DFT results

FeCoNi in P3m1, -2% uniaxial strain along [0001] by PBEsol -> lattice parameter along the a axis 2.470 Å, c-axis lattice parameter 5.975 Å, calculated density 9.123 g/cm³, mean nearest-neighbour distance 2.444 Å, shortest bond length from Co to its first coordination sphere 2.440 Å, longest Co bond length in the first coordination shell 2.470 Å
CdHgSSe in P3m1, -3% biaxial strain in the (0001) plane by PBEsol -> theoretical bandgap 0.00 eV